First-principles data

1. Pd (Fm-3m), +1.2% uniaxial strain along [110]: AM05 DOS within ~0.2 eV of EF 2.197 states/eV per atom, mean magnitude of the group velocity on the Fermi surface 2.972 10⁵ m/s, Drude plasma energy ħω_p averaged over directions 7.487 eV, bulk resistivity × MFP, directional mean 4.037 10⁻¹⁶ Ω m², total energy per atom referenced to zero strain 0.941 meV/atom, uniaxial stress (tension positive) 1.620 GPa [expt.: unstrained Pd (Fm-3m): plasma energy = 5.5 eV]